DFT results

Within r2SCAN+rVV10, LiPb (01-12) (R-3m) with a FeCo (110) (Pm-3m) overlayer is found to have a work of separation of 2.09 J m-2, a minimum interfacial distance of 2.53 Å and a contact potential V_c of 1.11 eV. P6/mmm ThNi2(10-10) on Pm-3m SrTiO3(100) was studied in r2SCAN+rVV10 (remark: this method failed a lab check: work of separation), where its work of separation equals 3.24 J m-2. Cu (100) (Fm-3m) with a Ta2C (10-10) (P-3m1) overlayer, lattice match 2 was studied in r2SCAN+rVV10, where its work of separation equals 4.21 J m-2, its minimum interfacial distance equals 2.48 Å and its contact potential V_c equals -0.303 eV. Within r2SCAN+rVV10, Fm-3m Al(100) on R-3m LaCuO2(01-12), fit 2 (remark: this method failed a lab check: work of separation) is found to have a work of separation of 1.17 J m-2. Within r2SCAN+rVV10, Nb5Te4 (110) (I4/m) with a RuO2 (100) (P4_2/mnm) overlayer is found to have a work of separation of 1.69 J m-2, a minimum interfacial distance of 1.83 Å and a contact potential V_c of 1.87 eV. Pm-3m SmRh(111) on P21 Te2O5(10-1), fit 2 was studied in r2SCAN+rVV10 (remark: this method failed a lab check: work of separation), where its work of separation equals 4.92 J m-2. Fm-3m Ag(100) on Pm-3m Ca3PN(100), fit 2 was studied in r2SCAN+rVV10 (remark: this method failed a lab check: work of separation), where its work of separation equals 1.10 J m-2. Within r2SCAN+rVV10, Al4C3 (0001) (R-3m) with a NaCl (100) (Fm-3m) overlayer is found to have a work of separation of 0.310 J m-2, a minimum interfacial distance of 2.84 Å and an interfacial dipole shift of -0.399 eV. Within r2SCAN+rVV10, Mg3Nb6O11 (10-10) (P-3m1) with a MgCl2 (0001) (P-3m1) overlayer is found to have a work of separation of 0.583 J m-2, a minimum interfacial distance of 1.92 Å and an interfacial dipole shift of 0.142 eV. Ibam Na3AgO2(110) on C2/m Ga2O3(100) was studied in r2SCAN+rVV10, where its work of separation equals 1.28 J m-2, its minimum interfacial distance equals 1.89 Å and its interfacial dipole shift equals -2.48 eV. TiO2 (110) (P4_2/mnm) with a Pb2OClF (001) (Cmme) overlayer was studied in r2SCAN+rVV10, where its work of separation equals 0.728 J m-2, its minimum interfacial distance equals 2.01 Å and its interfacial dipole shift equals -0.869 eV. Ni3C (01-12) (R-3c) with a Pt (111) (Fm-3m) overlayer was studied in r2SCAN+rVV10, where its work of separation equals 4.28 J m-2, its minimum interfacial distance equals 2.42 Å and its contact potential V_c equals 1.22 eV.